According to ωB97M-V/SMD//B3LYP-D4 with no outer waters, [CoBr(H2O)5]+ in aqueous media (octahedral, S = 3/2) has a HOMO energy of -9.234 eV, a LUMO energy (may be a diffuse state) of 0.425 eV, a continuum solvation energy of -370.6 kJ/mol and a dipole moment (about the center of mass) of 14.82 D.
At the ωB97M-V/SMD//B3LYP-D4 with no outer waters level, [MoO2Cl2(OH)(H2O)]− in water (distorted octahedral coordination, spin singlet) shows a HOMO energy of -9.751 eV, a LUMO energy (may be a diffuse state) of -0.392 eV, a continuum solvation energy of -243.2 kJ/mol and a dipole moment (about the center of mass) of 5.11 D.
According to ωB97M-V/SMD//B3LYP-D4 with no outer waters, aqueous [VOF4(OH)]²⁻ (octahedral, singlet) has a HOMO energy of -10.773 eV, a LUMO energy (may be a diffuse state) of -0.345 eV, a continuum solvation energy of -880.2 kJ/mol and a dipole moment (about the center of mass) of 2.14 D.
At the ωB97M-V/SMD//B3LYP-D4 with no outer waters level, [Cu(C7H6N2)(OH)(H2O)4]+ in aqueous media (octahedral, doublet, ligand bound by 1 ring N, protonated at ring N; ligand, in any protonation state: benzimidazole) shows a HOMO energy of -9.004 eV, a LUMO energy (may be a diffuse state) of -0.269 eV, a continuum solvation energy of -306.2 kJ/mol and a dipole moment (about the center of mass) of 4.76 D.
According to ωB97M-V/SMD//B3LYP-D4 with no outer waters, aqueous [WO2F3(H2O)]⁻ (distorted octahedral, singlet) has a HOMO energy of -10.706 eV, a LUMO energy (may be a diffuse state) of 0.763 eV, a continuum solvation energy of -284.5 kJ/mol and a dipole moment (about the center of mass) of 6.87 D.
According to ωB97M-V/SMD//B3LYP-D4 with no outer waters, the [Cr(C2H3N3)(OH)(H2O)4]2+ cation in aqueous media (octahedral, quartet, ligand bound by 1 ring N, protonated at ring N; ligand, in any protonation state: 1,2,4-triazole) has a HOMO energy of -10.279 eV, a LUMO energy (may be a diffuse state) of 0.263 eV, a continuum solvation energy of -861.4 kJ/mol and a dipole moment (about the center of mass) of 5.55 D.
According to ωB97M-V/SMD//B3LYP-D4 with no outer waters, the Ce(SO4)2(OH)(H2O)5²⁻ ion in water solution (dodecahedral, doublet, ligand bound by 2 sulfuryl O; ligand, in any protonation state: sulfate) has a HOMO energy of -8.205 eV, a LUMO energy (may be a diffuse state) of 0.497 eV, a continuum solvation energy of -886.0 kJ/mol and a dipole moment (about the center of mass) of 24.14 D.
According to ωB97M-V/SMD//B3LYP-D4 with no outer waters, aqueous [Co(HO2)(H2O2)(O2)(H2O)3] (octahedral, quintet, ligand bound by 2 O and 1 OH, protonated at O ×2 and coordinated O; ligand, in any protonation state: peroxide) (remark: a ligand is largely a radical, so the oxidation state is only formal) has a HOMO energy of -8.727 eV, a LUMO energy (may be a diffuse state) of 0.123 eV, a continuum solvation energy of -184.2 kJ/mol and a dipole moment of 12.41 D.
According to ωB97M-V/SMD//B3LYP-D4 with no outer waters, [MoO2F3(H2O)]− in water (distorted octahedral coordination, spin singlet) has a HOMO energy of -10.999 eV, a LUMO energy (may be a diffuse state) of -0.029 eV, a continuum solvation energy of -272.1 kJ/mol and a dipole moment (about the center of mass) of 5.76 D.
According to ωB97M-V/SMD//B3LYP-D4 with no outer waters, the [Fe(C2H3N3)(OH)(H2O)4]2+ cation in aqueous media (octahedral, sextet, ligand bound by 1 ring N, protonated at ring N; ligand, in any protonation state: 1,2,4-triazole) has a HOMO energy of -10.773 eV, a LUMO energy (may be a diffuse state) of -1.475 eV, a continuum solvation energy of -914.0 kJ/mol and a dipole moment (about the center of mass) of 15.30 D.
At the ωB97M-V/SMD//B3LYP-D4 with no outer waters level, the [Ce(O2)(H2O)6]2+ cation in aqueous media (distorted dodecahedral, singlet, ligand bound by 2 O; ligand, in any protonation state: peroxide) (remark: a structure keeps a stray imaginary mode) shows a HOMO energy of -9.420 eV, a LUMO energy (may be a diffuse state) of -1.299 eV, a continuum solvation energy of -1060.3 kJ/mol and a dipole moment (about the center of mass) of 20.70 D.
At the ωB97M-V/SMD//B3LYP-D4 with no outer waters level, the Cu(C3H2O4)2(H2O)²⁻ ion in water solution (square pyramidal, doublet, ligand bound by 4 carboxyl O; ligand, in any protonation state: malonate) shows a HOMO energy of -9.430 eV, a LUMO energy (may be a diffuse state) of 0.086 eV, a continuum solvation energy of -758.0 kJ/mol and a dipole moment (about the center of mass) of 2.07 D.
According to ωB97M-V/SMD//B3LYP-D4 with no outer waters, aqueous [GaCl(H2O)5]²⁺ (octahedral, singlet) has a HOMO energy of -10.993 eV, a LUMO energy (may be a diffuse state) of 0.122 eV, a continuum solvation energy of -1014.2 kJ/mol and a dipole moment (about the center of mass) of 13.76 D.
At the ωB97M-V/SMD//B3LYP-D4 with no outer waters level, the uncharged aqueous species [Hf(SO4)2(H2O)4] (dodecahedral, singlet, ligand bound by 4 sulfuryl O; ligand, in any protonation state: sulfate) shows a HOMO energy of -10.573 eV, a LUMO energy (may be a diffuse state) of 0.476 eV, a continuum solvation energy of -413.2 kJ/mol and a dipole moment of 28.34 D.
According to ωB97M-V/SMD//B3LYP-D4 with no outer waters, the Hf(H3SiO4)(OH)5²⁻ ion in water solution (octahedral, singlet, ligand bound by 1 O, protonated at O ×3; ligand, in any protonation state: silicate) has a HOMO energy of -9.882 eV, a LUMO energy (may be a diffuse state) of 0.755 eV, a continuum solvation energy of -838.8 kJ/mol and a dipole moment (about the center of mass) of 6.65 D.
At the ωB97M-V/SMD//B3LYP-D4 with no outer waters level, the Zr(OH)6²⁻ ion in water solution (octahedrally coordinated, singlet spin state) shows a HOMO energy of -9.744 eV, a LUMO energy (may be a diffuse state) of 0.831 eV, a continuum solvation energy of -930.7 kJ/mol and a dipole moment (about the center of mass) of 4.74 D.
According to ωB97M-V/SMD//B3LYP-D4 with no outer waters, aqueous [Mn(C2H3O2)(H2O)4]⁺ (distorted octahedral, sextet, ligand bound by 2 carboxyl O; ligand, in any protonation state: acetate) has a HOMO energy of -9.389 eV, a LUMO energy (may be a diffuse state) of 0.424 eV, a continuum solvation energy of -366.1 kJ/mol and a dipole moment (about the center of mass) of 14.68 D.
According to ωB97M-V/SMD//B3LYP-D4 with no outer waters, the [Cd(NH2OH)(H2O)5]2+ cation in aqueous media (octahedral, singlet, ligand bound by 1 amine N, protonated at O on N; ligand, in any protonation state: hydroxylamine) has a HOMO energy of -11.158 eV, a LUMO energy (may be a diffuse state) of 0.289 eV, a continuum solvation energy of -868.5 kJ/mol and a dipole moment (about the center of mass) of 3.84 D.
At the ωB97M-V/SMD//B3LYP-D4 with no outer waters level, [Pb(HO2)(H2O)4]+ in aqueous media (roughly square pyramidal, singlet, ligand bound by 1 O, protonated at O; ligand, in any protonation state: peroxide) shows a HOMO energy of -9.224 eV, a LUMO energy (may be a diffuse state) of 0.612 eV, a continuum solvation energy of -356.3 kJ/mol and a dipole moment (about the center of mass) of 6.77 D.
At the ωB97M-V/SMD//B3LYP-D4 with no outer waters level, [RuO4(OH)]− in water (distorted trigonal bipyramidal, singlet) shows a HOMO energy of -9.686 eV, a LUMO energy (may be a diffuse state) of -2.349 eV, a continuum solvation energy of -262.2 kJ/mol and a dipole moment (about the center of mass) of 4.80 D.
According to ωB97M-V/SMD//B3LYP-D4 with no outer waters, the uncharged aqueous species [TiF2(OH)2(H2O)2] (distorted octahedral coordination, spin singlet) has a HOMO energy of -11.483 eV, a LUMO energy (may be a diffuse state) of 0.279 eV, a continuum solvation energy of -127.9 kJ/mol and a dipole moment of 10.34 D.
At the ωB97M-V/SMD//B3LYP-D4 with no outer waters level, the uncharged aqueous species [SnF2(OH)2(H2O)2] (octahedrally coordinated, singlet spin state) shows a HOMO energy of -11.124 eV, a LUMO energy (may be a diffuse state) of 0.122 eV, a continuum solvation energy of -186.8 kJ/mol and a dipole moment of 14.44 D.
According to ωB97M-V/SMD//B3LYP-D4 with no outer waters, aqueous [VO(O2)(OH)2]⁻ (roughly square pyramidal, singlet, ligand bound by 2 O; ligand, in any protonation state: peroxide) has a HOMO energy of -9.224 eV, a LUMO energy (may be a diffuse state) of 0.317 eV, a continuum solvation energy of -276.7 kJ/mol and a dipole moment (about the center of mass) of 4.76 D.
According to ωB97M-V/SMD//B3LYP-D4 with no outer waters, [Co(C6H4O2)(OH)(H2O)]− in water (distorted tetrahedral, quartet, ligand bound by 2 phenolic O; ligand, in any protonation state: catecholate) has a HOMO energy of -7.076 eV, a LUMO energy (may be a diffuse state) of 0.777 eV, a continuum solvation energy of -306.5 kJ/mol and a dipole moment (about the center of mass) of 5.22 D.
At the ωB97M-V/SMD//B3LYP-D4 with no outer waters level, the [Ce(NH2OH)(H2O)7]3+ cation in aqueous media (dodecahedral, doublet, ligand bound by 1 O on N, protonated at amine N; ligand, in any protonation state: hydroxylamine) shows a HOMO energy of -9.108 eV, a LUMO energy (may be a diffuse state) of 0.178 eV, a continuum solvation energy of -1795.2 kJ/mol and a dipole moment (about the center of mass) of 12.12 D.
At the ωB97M-V/SMD//B3LYP-D4 with no outer waters level, aqueous [Cu(C2H3N3)(H2O)5]²⁺ (octahedral, doublet, ligand bound by 1 ring N, protonated at ring N; ligand, in any protonation state: 1,2,3-triazole) shows a HOMO energy of -10.513 eV, a LUMO energy (may be a diffuse state) of -1.016 eV, a continuum solvation energy of -812.7 kJ/mol and a dipole moment (about the center of mass) of 2.03 D.
According to ωB97M-V/SMD//B3LYP-D4 with no outer waters, the uncharged aqueous species [Ti(C6H6NO6)(OH)(H2O)] (distorted octahedral, singlet, ligand bound by 1 amine N and 3 carboxyl O; ligand, in any protonation state: nitrilotriacetate) has a HOMO energy of -10.424 eV, a LUMO energy (may be a diffuse state) of -0.549 eV, a continuum solvation energy of -178.6 kJ/mol and a dipole moment of 11.37 D.
According to ωB97M-V/SMD//B3LYP-D4 with no outer waters, the uncharged aqueous species [Sr(SO4)(H2O)7] (dodecahedral, singlet, ligand bound by 1 sulfuryl O; ligand, in any protonation state: sulfate) has a HOMO energy of -9.703 eV, a LUMO energy (may be a diffuse state) of 0.372 eV, a continuum solvation energy of -376.0 kJ/mol and a dipole moment of 32.16 D.
At the ωB97M-V/SMD//B3LYP-D4 with no outer waters level, aqueous [Hf(C2O4)(OH)2(H2O)3] (pentagonal bipyramidal, singlet, ligand bound by 2 carboxyl O; ligand, in any protonation state: oxalate) shows a HOMO energy of -9.993 eV, a LUMO energy (may be a diffuse state) of 0.581 eV, a continuum solvation energy of -294.0 kJ/mol and a dipole moment of 24.09 D.
At the ωB97M-V/SMD//B3LYP-D4 with no outer waters level, the uncharged aqueous species [Ti(H3SiO4)(OH)3(H2O)2] (distorted octahedral, singlet, ligand bound by 1 O, protonated at O ×3; ligand, in any protonation state: silicate) shows a HOMO energy of -10.840 eV, a LUMO energy (may be a diffuse state) of 0.536 eV, a continuum solvation energy of -170.7 kJ/mol and a dipole moment of 11.21 D.
According to ωB97M-V/SMD//B3LYP-D4 with no outer waters, aqueous [Co(C2H6O7P2)(H2O)4] (octahedral, quartet, ligand bound by 2 phosphoryl O, protonated at alcohol O and phosphoryl O ×2; ligand, in any protonation state: 1-hydroxyethane-1,1-diphosphonate) has a HOMO energy of -9.644 eV, a LUMO energy (may be a diffuse state) of 0.567 eV, a continuum solvation energy of -235.7 kJ/mol and a dipole moment of 15.50 D.
According to ωB97M-V/SMD//B3LYP-D4 with no outer waters, aqueous [Pb(OH)3]⁻ (distorted trigonal pyramidal, singlet) has a HOMO energy of -8.656 eV, a LUMO energy (may be a diffuse state) of 1.036 eV, a continuum solvation energy of -356.3 kJ/mol and a dipole moment (about the center of mass) of 13.28 D.